DFT results

We ran DFT-r2SCAN on Mo4Mn3 in P6/mmm and found that its mean spins with what they induce (Mn) is 2.3 μB. We ran r2SCAN+U on orthorhombic BaMo2F8 in Immm, No. 71 and found that its mean spins with what they induce (Mo) is 3 μB. When orthorhombic MoCo2Zn2 in Cmmm, No. 65 is calculated with DFT-r2SCAN, the mean spins with what they induce (Co) is 1.26 μB. When K3Bi2TiTe6 in C2/m is calculated with r2SCAN+rVV10, the mean spins with what they induce (Ti) is 1 μB. We ran DFT-r2SCAN on orthorhombic AgCuRuO4 in Imma, No. 74 and found that its mean spins with what they induce (Cu) is 0.61 μB and its mean spins with what they induce (Ru) is 2.6 μB. We ran r2SCAN+U on trigonal SrMnSeO6 in P312, No. 149 and found that its mean spins with what they induce (Mn) is 3 μB. We ran DFT-r2SCAN on double perovskite Ba2CaOsO6 and found that its mean spins with what they induce (Os) is 1.97 μB. When HgTi2I6 in C2/m is calculated with r2SCAN+U+rVV10, the mean spins with what they induce (Ti) is 1 μB. When CrRh2Au in P4/mmm is calculated with DFT-r2SCAN, the mean spins with what they induce (Cr) is 2.02 μB. We ran DFT-r2SCAN on monoclinic TiNi4Ir in C2/m, No. 12 and found that its mean spins with what they induce (Ir) is 0.19 μB. When triclinic C26H30Cu2N4O10 in P-1, No. 2 is calculated with r2SCAN+rVV10, the mean spins with what they induce (Cu) is 1 μB. We ran r2SCAN+U on Ba4Fe2WMoO12 in C2 and found that its mean spins with what they induce (Fe) is 4 μB. When LiVSi2O6 pyroxene is calculated with r2SCAN+U, the mean spins with what they induce (V) is 2 μB. When tetragonal RbCuMnSe2 in I-4m2, No. 119 is calculated with DFT-r2SCAN, the mean spins with what they induce (Mn) is 4.82 μB. When triclinic C20H26CoF8N4O10 in P-1, No. 2 is calculated with r2SCAN+rVV10, the mean spins with what they induce (Co) is 3 μB. When rhombohedral Cs2LiTi3F12 in R-3m, No. 166 is calculated with r2SCAN+U, the mean spins with what they induce (Ti) is 1 μB. We ran r2SCAN+U+rVV10 on TlCoVCl6 in C2 and found that its mean spins with what they induce (Co) is 3 μB and its mean spins with what they induce (V) is 2 μB. We ran DFT-r2SCAN on cubic Mn3FeS4 in P-43m, No. 215 and found that its mean spins with what they induce (Mn) is 4.57 μB and its mean spins with what they induce (Fe) is 3.57 μB. We ran DFT-r2SCAN on rhombohedral Nb3V3Pt2 in R32, No. 155 and found that its mean spins with what they induce (V) is 0.79 μB. We ran DFT-r2SCAN on Ba2CrNbS6 in C2/m and found that its mean spins with what they induce (Cr) is 3 μB. When trigonal GdYCBr2 in P3m1, No. 156 is calculated with r2SCAN+rVV10, the mean spins with what they induce (Gd) is 7 μB. We ran DFT-r2SCAN on hexagonal AgCrS2 in P63/mmc, No. 194 and found that its mean spins with what they induce (Cr) is 3 μB. When Ti2CuAl3 in R-3m is calculated with DFT-r2SCAN, the mean spins with what they induce (Ti) is 0.91 μB. When erythrosiderite (K2FeCl5·H2O) is calculated with r2SCAN+U, the mean spins with what they induce (Fe) is 5 μB.